Simulation summary

r2SCAN+rVV10//rev-vdW-DF2 predicts that the reaction TiHN* → TiH* + N* on N/Ti-terminated TiN(100) (remark: the same calculation in rev-vdW-DF2 missed its lab check; the saddle has no imaginary mode on a rigid slab) has a forward activation barrier from the adsorbed reactant of 3.26 eV.